{"compound": "a-SiO2 surface at a coverage of 4.1 OH/nm²", "system": "band of the O-H stretch of hydrogen-bonded OH bonded to Si (the lower in wavenumber of 2 such; 2 modes per cell) at the reacting site after the step O-H* + Si(nPr)(OMe)3 → O-Si(OMe)3* + C3H8, 1.5 nm² per periodic cell", "method": "rev-vdW-DF2", "remark": "such values missed their lab check in r2SCAN+rVV10; one small patch, and a learned potential made the glass; the product may have lower forms", "intensity-weighted average harmonic wavenumber [cm-1]": 3224}